First-principles data

Within MACE-MPA-0 (machine-learned potential), CsMg2Cu2As3 (Pmmm, No. 47) (P = 0.5 GPa) is found to have a V/N of 24.2 Å³/atom.

Ti2GaC MAX phase (P63/mmc, No. 194) (ε_biax = +1.5% in the (11-20) plane) was studied in SevenNet-0 (machine-learned potential), where its V/N equals 14.0 Å³/atom.

Nb3TaVN5 (Cm, No. 8) (ε_biax = -2% in the (001) plane) was studied in DFT (r2SCAN), where its V/N equals 10.1 Å³/atom.

Pd2MnGa (Fm-3m, No. 225) was studied in SevenNet-0 (machine-learned potential), where its V/N equals 14.9 Å³/atom.